Formula	Symmetry	Case	Theory	Remark	Result
MnFe2	Cmcm	-1.2% biaxial strain in the (100) plane	PBEsol	without LO-TO splitting	highest zone-center phonon 336 cm-1
Nb₄TaTiN₆	P-6m2	-	r2SCAN	-	density of states within about 0.4 eV of the Fermi level 0.269 states/eV per atom